With r²SCAN, we obtain for BaLu2NiO5 [P4/mbm] a shear modulus of 87 GPa and a Young's modulus (Y) of 222 GPa.

With r2SCAN+rVV10, we obtain for a (310)-oriented tetragonal O4 Rh1 Sb1 surface [I4$_1$md] (remark: may be polar) a specific surface energy of 1.88 J/m^2.

With GGA-PBE, we obtain for Pd on Pd(100), at 350 K and 0.05 ML/s an adatom diffusion barrier on a flat terrace of 0.730 eV and a downward interlayer diffusion barrier of 0.856 eV.

With GGA-PBE, we obtain for CoCuGa3 [P3m1] a magnetic moment per atom of 0.00 Bohr magnetons per atom.